{"compound": "Sr₂Ag₃ZnAl₄", "space_group": "P-4m2", "method": "r2SCAN", "bulk modulus [GPa]": 63}